crystal; symmetry; method; result
HfNb2Si; Cmcm; r²SCAN; "mean Bader effective charge Q_B of Hf 1.19 e; mean Bader effective charge Q_B of Nb 0.24 e; mean Bader effective charge Q_B of Si -1.67 e"
Ga7Pt12Ba2; P-6; r²SCAN; "mean Bader effective charge Q_B of Ba 1.30 e; mean Bader effective charge Q_B of Pt -0.66 e; mean Bader effective charge Q_B of Ga 0.76 e"
Ga3MnTi4; Pmm2; r²SCAN; "mean Bader effective charge Q_B of Ti 1.11 e; mean Bader effective charge Q_B of Mn -0.91 e; mean Bader effective charge Q_B of Ga -1.17 e"
OsRhYb2O6; C2/m; r²SCAN; "mean Bader effective charge Q_B of Yb 1.95 e; mean Bader effective charge Q_B of Rh 1.28 e; mean Bader effective charge Q_B of Os 1.96 e; mean Bader effective charge Q_B of O -1.19 e"
Ru2MnScC; P4/mmm; r²SCAN; "mean Bader effective charge Q_B of Sc 1.58 e; mean Bader effective charge Q_B of Mn 0.58 e; mean Bader effective charge Q_B of Ru -0.46 e; mean Bader effective charge Q_B of C -1.24 e"
LiSr2Al(CN2)4; C2/c; r²SCAN; "mean Bader effective charge Q_B of Li 0.91 e; mean Bader effective charge Q_B of Sr 1.64 e; mean Bader effective charge Q_B of Al 2.52 e; mean Bader effective charge Q_B of C 1.78 e; mean Bader effective charge Q_B of N -1.73 e"
BiGd3O4Cl4; Amm2; r²SCAN; "mean Bader effective charge Q_B of Gd 2.15 e; mean Bader effective charge Q_B of Bi 1.94 e; mean Bader effective charge Q_B of O -1.32 e; mean Bader effective charge Q_B of Cl -0.78 e"
Cr2Rh3Zn; Pmmm; r²SCAN; "mean Bader effective charge Q_B of Cr 0.89 e; mean Bader effective charge Q_B of Rh -0.71 e; mean Bader effective charge Q_B of Zn 0.35 e"
K2PdBrCl3; Amm2; r2SCAN+rVV10; "mean Bader effective charge Q_B of K 0.86 e; mean Bader effective charge Q_B of Pd 0.58 e; mean Bader effective charge Q_B of Br -0.50 e; mean Bader effective charge Q_B of Cl -0.60 e"
NiCo8S8; Fm-3m; r²SCAN; "mean Bader effective charge Q_B of Ni 0.62 e; mean Bader effective charge Q_B of Co 0.52 e; mean Bader effective charge Q_B of S -0.60 e"
PaKTe2; R-3m; r2SCAN+rVV10; "mean Bader effective charge Q_B of K 0.78 e; mean Bader effective charge Q_B of Pa 1.72 e; mean Bader effective charge Q_B of Te -1.25 e"
VTmO3; Pnma; r2SCAN+U; "mean Bader effective charge Q_B of Tm 2.20 e; mean Bader effective charge Q_B of V 1.93 e; mean Bader effective charge Q_B of O -1.37 e"
Nb4FeMnO12; P21; r2SCAN+U; "mean Bader effective charge Q_B of Mn 1.63 e; mean Bader effective charge Q_B of Fe 1.56 e; mean Bader effective charge Q_B of Nb 2.84 e; mean Bader effective charge Q_B of O -1.21 e"
CoSbSe; Pmn21; r²SCAN; "mean Bader effective charge Q_B of Co 0.13 e; mean Bader effective charge Q_B of Sb 0.43 e; mean Bader effective charge Q_B of Se -0.56 e"
MnLa4OS6; P63mc; r²SCAN; "mean Bader effective charge Q_B of La 1.97 e; mean Bader effective charge Q_B of Mn 1.20 e; mean Bader effective charge Q_B of O -1.36 e; mean Bader effective charge Q_B of S -1.28 e"
Ba6Mg5Zn; Cmmm; r²SCAN; "mean Bader effective charge Q_B of Ba 0.92 e; mean Bader effective charge Q_B of Mg -0.86 e; mean Bader effective charge Q_B of Zn -1.21 e"
CsRbGeO2S; C2/m; r²SCAN; "mean Bader effective charge Q_B of Cs 0.85 e; mean Bader effective charge Q_B of Rb 0.84 e; mean Bader effective charge Q_B of Ge 2.07 e; mean Bader effective charge Q_B of O -1.33 e; mean Bader effective charge Q_B of S -1.10 e"
Ba8CuGa2; C2/m; r²SCAN; "mean Bader effective charge Q_B of Ba 0.75 e; mean Bader effective charge Q_B of Cu -1.82 e; mean Bader effective charge Q_B of Ga -2.09 e"
Ca3PdAg8; R3m; r²SCAN; "mean Bader effective charge Q_B of Ca 1.38 e; mean Bader effective charge Q_B of Pd -0.60 e; mean Bader effective charge Q_B of Ag -0.44 e"
LuPo; Fm-3m; r2SCAN+rVV10; "mean Bader effective charge Q_B of Lu 1.51 e; mean Bader effective charge Q_B of Po -1.51 e"
ordered Mg2Ge0.5Si0.5; R-3m; r²SCAN; "mean Bader effective charge Q_B of Mg 1.55 e; mean Bader effective charge Q_B of Ge -3.09 e; mean Bader effective charge Q_B of Si -3.13 e"
Zn2NaK7O6; P-1; r²SCAN; "mean Bader effective charge Q_B of K 0.80 e; mean Bader effective charge Q_B of Na 0.84 e; mean Bader effective charge Q_B of Zn 1.02 e; mean Bader effective charge Q_B of O -1.41 e"
Al5Fe2La; Immm; r²SCAN; "mean Bader effective charge Q_B of La 1.39 e; mean Bader effective charge Q_B of Fe -3.07 e; mean Bader effective charge Q_B of Al 0.95 e"
Ga2Nb4CN; P-3m1; r²SCAN; "mean Bader effective charge Q_B of Nb 1.19 e; mean Bader effective charge Q_B of Ga -0.61 e; mean Bader effective charge Q_B of C -1.83 e; mean Bader effective charge Q_B of N -1.71 e"
Al5RhLa; P4/mmm; r²SCAN; "mean Bader effective charge Q_B of La 0.95 e; mean Bader effective charge Q_B of Rh -4.18 e; mean Bader effective charge Q_B of Al 0.65 e"
AlAg3Mg2; Cmcm; r²SCAN; "mean Bader effective charge Q_B of Mg 1.52 e; mean Bader effective charge Q_B of Ag -0.96 e; mean Bader effective charge Q_B of Al -0.14 e"
KNaCeF6; P-3; r²SCAN; "mean Bader effective charge Q_B of K 0.90 e; mean Bader effective charge Q_B of Na 0.91 e; mean Bader effective charge Q_B of Ce 2.68 e; mean Bader effective charge Q_B of F -0.75 e"
V2CrSe6; C2/m; r2SCAN+rVV10; "mean Bader effective charge Q_B of Cr 1.19 e; mean Bader effective charge Q_B of V 1.40 e; mean Bader effective charge Q_B of Se -0.67 e"
Ni2LaSb2; P4/nmm; r²SCAN; "mean Bader effective charge Q_B of La 1.54 e; mean Bader effective charge Q_B of Ni -0.40 e; mean Bader effective charge Q_B of Sb -0.36 e"
IrMgBa2; R3m; r2SCAN+rVV10; "mean Bader effective charge Q_B of Ba 0.81 e; mean Bader effective charge Q_B of Mg 1.19 e; mean Bader effective charge Q_B of Ir -2.81 e"
Mo4ErNa5O16; I41/a; r²SCAN; "mean Bader effective charge Q_B of Na 0.90 e; mean Bader effective charge Q_B of Er 2.30 e; mean Bader effective charge Q_B of Mo 2.73 e; mean Bader effective charge Q_B of O -1.11 e"
Fe6TaHf5; Cmmm; r²SCAN; "mean Bader effective charge Q_B of Hf 1.28 e; mean Bader effective charge Q_B of Ta 0.72 e; mean Bader effective charge Q_B of Fe -1.19 e"